zirconium iron silicide (Zr₂Fe₃Si) in P6₃/mmc, hexagonal, isolated As impurity
functional: DFT-r2SCAN
remark: it replaces Si
heat of solution ΔH_sol at the solubility limit: 0.69 eV
misfit volume ΔV: 3.1 Å³ per solute atom

scandium manganese germanide (ScMnGe) in P-62m, hexagonal, isolated As impurity
functional: DFT-r2SCAN
remark: it replaces Ge
heat of solution ΔH_sol at the solubility limit: 0.43 eV
misfit volume ΔV: -1.7 Å³ per solute atom